Simulation summary

r2SCAN predicts that orthorhombic HoNiSi$_2$ in Cmcm, #63 has an absorption cross section per unit volume of a small sphere in water from 400 to 700 nm of 15 μm²/μm³ and an absorption cross section per unit volume of a small sphere in water from 700 to 1350 nm of 7.7 μm²/μm³. r2SCAN predicts that tetragonal BaPdGaGe$_2$ in I$\bar{4}$m2, #119 has an absorption cross section per unit volume of a small sphere in water from 400 to 700 nm of 17 μm²/μm³ and an absorption cross section per unit volume of a small sphere in water from 700 to 1350 nm of 5.1 μm²/μm³. r2SCAN gives cubic SrLaZnGa in F$\bar{4}$3m, #216 an absorption cross section per unit volume of a small sphere in water from 400 to 700 nm of 23 μm²/μm³ and an absorption cross section per unit volume of a small sphere in water from 700 to 1350 nm of 5.9 μm²/μm³. r2SCAN predicts that LaScIr2Al in I-4m2 has an absorption cross section per unit volume of a small sphere in water from 400 to 700 nm of 13 μm²/μm³ and an absorption cross section per unit volume of a small sphere in water from 700 to 1350 nm of 6.9 μm²/μm³. r2SCAN predicts that orthorhombic Dy$_2$CuGe$_6$ in Amm2, #38 has an absorption cross section per unit volume of a small sphere in water from 400 to 700 nm of 13 μm²/μm³ and an absorption cross section per unit volume of a small sphere in water from 700 to 1350 nm of 3.5 μm²/μm³. r2SCAN predicts that orthorhombic Zr$_3$RhPt$_2$ZnIn$_2$ in Amm2, #38 has an absorption cross section per unit volume of a small sphere in water from 400 to 700 nm of 11 μm²/μm³ and an absorption cross section per unit volume of a small sphere in water from 700 to 1350 nm of 5.1 μm²/μm³. r2SCAN gives orthorhombic Zr$_3$S in Cmcm, #63 an absorption cross section per unit volume of a small sphere in water from 400 to 700 nm of 14 μm²/μm³ and an absorption cross section per unit volume of a small sphere in water from 700 to 1350 nm of 4.2 μm²/μm³. r2SCAN gives rhombohedral LaNiCuGa in R3m, #160 an absorption cross section per unit volume of a small sphere in water from 400 to 700 nm of 22 μm²/μm³ and an absorption cross section per unit volume of a small sphere in water from 700 to 1350 nm of 5.4 μm²/μm³.